Simulation summary

hybrid DFT (HSE06) gives Fr2Se in Fm-3m a volume per atom of 53 Å³/atom.

hybrid DFT (HSE06) gives Li2TiTeO6 in R3 a volume per atom of 11 Å³/atom.

MACE-MPA-0 (machine-learned potential) gives AuAlS2 in C2/m a volume per atom of 20 Å³/atom.

DFT (r2SCAN) predicts that Ir4Rh5Ni in P4/mmm has a volume per atom of 14 Å³/atom.

DFT (r2SCAN) predicts that LiTlHgTe2 in C2/m has a volume per atom of 32 Å³/atom.

DFT (PBEsol) predicts that CaAlGeO4F in C2/c has a volume per atom of 11 Å³/atom.

DFT (PBEsol) predicts that MgFe4Sn6 in I-42m has a volume per atom of 18 Å³/atom.

DFT (r2SCAN) predicts that BaNiAuP in P4/nmm has a volume per atom of 22 Å³/atom.